{"compound": "Mg5 Sn2 Sr1", "space_group": "Immm, no. 71", "method": "DFT-r2SCAN", "mean Sr Bader volume [Å³]": 23.1, "mean Mg Bader volume [Å³]": 12.5, "mean Sn Bader volume [Å³]": 58.6}
{"compound": "Sr2NiAsO6", "space_group": "Fm-3m", "method": "r2SCAN+U", "mean Sr Bader volume [Å³]": 15.3, "mean Ni Bader volume [Å³]": 8.2, "mean As Bader volume [Å³]": 5.6, "mean O Bader volume [Å³]": 11.9}
{"compound": "AgC3O2N4H3", "space_group": "P-1", "method": "r2SCAN+rVV10", "mean Ag Bader volume [Å³]": 20.5, "mean C Bader volume [Å³]": 7.0, "mean O Bader volume [Å³]": 15.0, "mean N Bader volume [Å³]": 11.4, "mean H Bader volume [Å³]": 5.0}
{"compound": "Dy1 Fe6 Ge6", "space_group": "Cmcm, no. 63", "method": "DFT-r2SCAN", "mean Dy Bader volume [Å³]": 15.0, "mean Fe Bader volume [Å³]": 11.7, "mean Ge Bader volume [Å³]": 16.6}
{"compound": "BaMg2Ti2O7", "space_group": "Imm2", "method": "DFT-r2SCAN", "mean Ba Bader volume [Å³]": 21.0, "mean Mg Bader volume [Å³]": 4.5, "mean Ti Bader volume [Å³]": 7.0, "mean O Bader volume [Å³]": 13.4}
{"compound": "Cu1 Mg5 Pd6", "space_group": "Immm, no. 71", "method": "DFT-r2SCAN", "mean Mg Bader volume [Å³]": 5.4, "mean Pd Bader volume [Å³]": 23.7, "mean Cu Bader volume [Å³]": 12.9}
{"compound": "Cu1 Pt3 Zn2", "space_group": "P4/mmm, no. 123", "method": "DFT-r2SCAN", "mean Pt Bader volume [Å³]": 17.8, "mean Cu Bader volume [Å³]": 10.2, "mean Zn Bader volume [Å³]": 10.0}
{"compound": "Ga3 Ge3 I1 Na4 O12", "space_group": "P-43n, no. 218", "method": "DFT-r2SCAN", "mean Na Bader volume [Å³]": 9.5, "mean Ga Bader volume [Å³]": 9.2, "mean Ge Bader volume [Å³]": 8.2, "mean O Bader volume [Å³]": 19.3, "mean I Bader volume [Å³]": 68.4}
{"compound": "Sr2PdSn2O8", "space_group": "C2/m", "method": "DFT-r2SCAN", "mean Sr Bader volume [Å³]": 18.0, "mean Pd Bader volume [Å³]": 11.1, "mean Sn Bader volume [Å³]": 10.4, "mean O Bader volume [Å³]": 15.1}
{"compound": "C2 Si1 V5", "space_group": "I4/mcm, no. 140", "method": "DFT-r2SCAN", "mean V Bader volume [Å³]": 9.5, "mean Si Bader volume [Å³]": 17.3, "mean C Bader volume [Å³]": 10.1}
{"compound": "Ca2ZnSn", "space_group": "Amm2", "method": "DFT-r2SCAN", "mean Ca Bader volume [Å³]": 16.7, "mean Zn Bader volume [Å³]": 35.6, "mean Sn Bader volume [Å³]": 45.6}
{"compound": "Cs1 Fe1 Lu1 O3", "space_group": "Cmcm, no. 63", "method": "r2SCAN+U", "mean Cs Bader volume [Å³]": 33.9, "mean Lu Bader volume [Å³]": 12.3, "mean Fe Bader volume [Å³]": 10.9, "mean O Bader volume [Å³]": 16.5}
{"compound": "NdNiSi2", "space_group": "Cmcm", "method": "DFT-r2SCAN", "mean Nd Bader volume [Å³]": 18.7, "mean Ni Bader volume [Å³]": 14.7, "mean Si Bader volume [Å³]": 17.7}
{"compound": "Be2 O7 Rb2 Si2", "space_group": "Pnn2, no. 34", "method": "DFT-r2SCAN", "mean Rb Bader volume [Å³]": 25.6, "mean Be Bader volume [Å³]": 1.6, "mean Si Bader volume [Å³]": 2.7, "mean O Bader volume [Å³]": 18.6}
{"compound": "Mg6In5Sb", "space_group": "P2/m", "method": "DFT-r2SCAN", "mean Mg Bader volume [Å³]": 8.2, "mean In Bader volume [Å³]": 37.0, "mean Sb Bader volume [Å³]": 41.4}
{"compound": "Ca2 In1 Mg3", "space_group": "R-3m, no. 166", "method": "DFT-r2SCAN", "mean Ca Bader volume [Å³]": 17.5, "mean Mg Bader volume [Å³]": 21.4, "mean In Bader volume [Å³]": 54.3}
{"compound": "Ca2 O1 Sb2 Sr2", "space_group": "I4/mmm, no. 139", "method": "r2SCAN+rVV10", "mean Sr Bader volume [Å³]": 20.9, "mean Ca Bader volume [Å³]": 13.6, "mean Sb Bader volume [Å³]": 52.9, "mean O Bader volume [Å³]": 16.9}
{"compound": "F1 O4 Pa1 Si1", "space_group": "C2/m, no. 12", "method": "DFT-r2SCAN", "mean Pa Bader volume [Å³]": 14.8, "mean Si Bader volume [Å³]": 2.9, "mean O Bader volume [Å³]": 15.8, "mean F Bader volume [Å³]": 14.5}
{"compound": "Co4 Pd1 Zr1", "space_group": "F-43m, no. 216", "method": "DFT-r2SCAN", "mean Zr Bader volume [Å³]": 12.7, "mean Co Bader volume [Å³]": 12.2, "mean Pd Bader volume [Å³]": 17.4}
{"compound": "Ti6MnIr5", "space_group": "Cmmm", "method": "DFT-r2SCAN", "mean Ti Bader volume [Å³]": 9.0, "mean Mn Bader volume [Å³]": 14.4, "mean Ir Bader volume [Å³]": 21.3}
{"compound": "Cu1 Hf3 Pd2", "space_group": "P4/mmm, no. 123", "method": "DFT-r2SCAN", "mean Hf Bader volume [Å³]": 14.6, "mean Pd Bader volume [Å³]": 21.8, "mean Cu Bader volume [Å³]": 18.0}
{"compound": "Au1 Ba7 Bi2 O2", "space_group": "I4/mmm, no. 139", "method": "r2SCAN+rVV10", "mean Ba Bader volume [Å³]": 29.3, "mean Au Bader volume [Å³]": 50.1, "mean Bi Bader volume [Å³]": 61.2, "mean O Bader volume [Å³]": 16.3}
{"compound": "Au6 Ba1 In4", "space_group": "P-6, no. 174", "method": "DFT-r2SCAN", "mean Ba Bader volume [Å³]": 26.5, "mean Au Bader volume [Å³]": 23.9, "mean In Bader volume [Å³]": 19.2}
{"compound": "C18H14N4", "space_group": "P-1, no. 2", "method": "r2SCAN+rVV10", "mean C Bader volume [Å³]": 9.9, "mean H Bader volume [Å³]": 6.2, "mean N Bader volume [Å³]": 18.8}